{"compound": "Sc2TeSe", "space_group": "P-6m2", "method": "SG4", "N(E) within ~0.2 eV of E_F [states/eV per atom]": 0.720, "average Fermi velocity [10⁵ m/s]": 3.124}
{"compound": "CdBeZn2O4", "space_group": "I-42m", "method": "HSE", "remark": "without LO-TO splitting", "highest phonon wavenumber at q = 0 (without LO–TO splitting) [cm⁻¹]": 664}